Computed values

Calculations on CdTiPAs (R3m) with PBEsol yield a lattice parameter along the a axis of 4.206 angstrom and a unit cell dimension c of 18.95 angstrom.
With r2SCANh, we obtain for Mg2CdZnO4 (Pmm2) a computed widest band gap in the vicinity of the Fermi level of 2.774 eV and a computed HOMO-LUMO energy gap ΔEHL of 2.774 eV.
Calculations on In2AlGaSb4 (Pm) with PBEsol yield a maximum zone-centre vibrational frequency of the computational cell of 301.7 cm-1 and an alloy formation enthalpy from the Pmn21 parent compounds InGaSb2 and InAlSb2 of 1.079 meV/atom.
With PBEsol, we obtain for Ti substituting for Ta in TaNbCr4 (F-43m) (1 in 4) an electronic DOS in a window of about ±0.4 eV centered on the Fermi energy of 0.906 states/eV per atom.
With LDA, we obtain for a neutral S-on-Se antisite (site 1 of 2) in InGa3Se2S2 (P3m1) (32-atom cell, from the pure elements) (remark: doubtful: it includes the strain energy of another functional's geometry) an E_f of -0.29 eV.
Calculations on FeSi-type AlPt with PBEsol yield a ΔHf of -1.06 eV atom⁻¹. Experimentally, AlPt (P213) has a formation enthalpy of -47.95 kcal/mol (298 K).
With PBEsol, we obtain for indium incorporated on the titanium sublattice (InTi) in pyrophanite (manganese titanate) (R-3) (1 in 8) a lattice parameter along the a axis of 5.108 angstrom, a unit cell dimension c of 14.06 angstrom, an average of the 6 shortest interatomic distances from the doping site of 2.164 angstrom and a ΔV/V (per-atom volumes) of 0.998 %.
With MACE-MPA-0 (machine-learned potential), we obtain for Cu2InGaO4 (P-3m1) a V/N of 12.9 Å³/atom.